First-principles data

At the r²SCAN level, a Ga atom (bonded to 4 O; 3.03 Å from the defect) (the higher in coupling of 2 such) at an O vacancy (charge +2; the missing O was bonded to 1 In, 1 Ga and 1 Zn; nearest metals Zn at 2.3 Å, Zn at 2.8 Å, Ga at 3.0 Å, Ga at 3.0 Å and In at 3.2 Å) in a-InGaZnO4 model prepared by cooling at 3 K/ps (remark: such values missed their lab check; a learned potential made the glass) shows a quadrupole coupling C_Q of ⁷¹Ga of 24.5 MHz and a field-gradient asymmetry η of 0.88.